First-principles data

r2SCAN+rVV10 run on a shorted capacitor of wurtzite Al0.67Sc0.33N (0001) between Ti-ended TiN(111) electrodes, 8 cation planes thick, ordered alloy with zigzag chains of the rarer cation, rock-salt TiN strained to fit the film, abrupt single-domain model, polarized from bottom to top, with one N vacancy in the outermost layer at the bottom interface, one per 55 Å², neutral cell, planes counted from the interface that the polarization points away from (remark: not checked against measurements; the electrode is strained by up to 5.6%) finished: layer-resolved density of states at E_F for cation layer 7 = 0.0060 per eV per cation, layer-resolved density of states at E_F for cation layer 8 = 0.022 per eV per cation
r2SCAN + transition-state theory with a kT/h prefactor run on a Si dangling bond (backed by two Si and one O) near the interface of Al2O3/SiO2 on Si(001), 0.5 Å into the Si from interface 1, the upper (001) face of Si against SiO2, total charge 0, reaction: Si• + H2 → Si-H + H (remark: one path at one site in one model; the released atom ends up bonded, not free; the same calculation in HSE06 missed its lab check) finished: log10 of the forward rate constant (s⁻¹) from the ZPE-corrected barrier at 125 °C = 4.3, log10 of the forward rate constant (s⁻¹) from the ZPE-corrected barrier at 400 °C = 8.1, log10 of the backward rate constant in s⁻¹, including ZPE correction, at 125 °C = 5.1, log10 of the backward rate constant in s⁻¹, including ZPE correction, at 400 °C = 8.5
r2SCAN+rVV10 run on 3-atom antimony cluster on the bare (110) surface of rutile TiO2, energetically preferred 3D or upright adsorption geometry (remark: depends on the slab's thickness) finished: smallest Sb-Sb separation within the cluster = 2.64 Å, nearest-neighbour distance to surface O = 2.03 Å, net Bader charge of the cluster = 1.00 e, m_s of the cluster (Hirshfeld, net) = 0.0 μ_B, metal–support adhesion energy of the whole cluster, with the free cluster held in its adsorbed shape (positive if bound) = 2.01 eV
PBE0-D3(BJ)/SMD//B3LYP-D4 run on aqueous cleavage of the Si-O bond of Si(OH)2-O in the ring Si(OH)2O(SiH2O)2 (a cluster model of strained SiO2) by F⁻ with NH4⁺, extra explicit H2O: 3, etchant: 1 mol/L, preassociated, mechanism: associative (remark: this method missed its lab check) finished: relative Gibbs energy of the pre-reactive complex (25 °C, separated reactants as zero) = 9.5 kJ/mol, Gibbs free energy change at 25 °C from the separated reactants to transition state 1 (Si-F bond-forming step) = 39.8 kJ/mol, G_rel of the intermediate (adduct, 25 °C, separated reactants as reference) = 21.1 kJ/mol, G_rel(TS2) at 25 °C (Si–O bond rupture, isolated reactants = 0) = 45.9 kJ/mol, relative free energy of the product complex (PC) at 25 °C, with the sum of the isolated reactants set to zero = 5.4 kJ/mol